unsupported (010) nanosheet comprising 8 cationic layers of orthorhombic Pca21-Hf0.5Zr0.5O2, clean slab, c as the polar axis, Hf layers alternating with Zr layers by r2SCAN+rVV10 (remark: not checked against measurements) -> surface stress along the 5.06 Å cell edge (tensile positive) -2.23 N/m, tension-positive surface stress at right angles to the cell's 5.06 Å side 1.11 N/m, shear surface stress along the 5.06 Å cell edge (absolute value) 0.09 N/m
unsupported (100) nanosheet comprising 6 cationic layers of orthorhombic Pca21-ZrO2, polar axis along c, 1 NH3 adsorbed on each surface per 26 Å² cell by r2SCAN+rVV10 (remark: not checked against measurements) -> surface stress along the 5.06 Å cell edge (tensile positive) -1.38 N/m, tension-positive surface stress at right angles to the cell's 5.06 Å side -1.12 N/m, shear surface stress along the 5.06 Å cell edge (absolute value) 1.60 N/m